Computed values

reaction CH3OH* → CH3* + OH* on Ru(10-15) precovered with 1.2 dmbd per nm², 1.69 nm² cell, dmbd: 2,3-dimethylbutadiene by r2SCAN+rVV10//rev-vdW-DF2 (remark: the same calculation in rev-vdW-DF2 missed its lab check on clean surfaces' barriers; the clean surface was searched harder than the layer; the clean surface's cell may differ in width) → difference in gas-referenced transition-state energy between the covered and clean surfaces (covered − clean) 0.20 eV